We ran RPBE on diffusion of the N self-interstitial along the Σ13 (31-40) twin boundary in WC-type TaN (remark: not checked against measurements) and found that its defect segregation energy with respect to bulk TaN (negative = bound) is -4.64 eV.